With r2SCAN ΔSCF on r2SCAN+rVV10 geometries, we obtain for a surface O atom (bonded to H and Zn; accepting an H bond from O; 0.6 Å above the adsorbate-free surface's top heavy atom) beside the adsorbed product of the step O-H* + HfCl4 → O-HfCl3* + HCl on (0001) face of wurtzite-structure ZnO after hydroxylation, carrying 5.6 OH bridges per nm² (adsorbed at an areal density of 0.92/nm²) (remark: its lab check passed, but had no case like this; the slab has an unscreened polarization field; the product may have lower forms) a final-state (screening) contribution to the O 1s binding energy shift from the substrate line of 1.34 eV.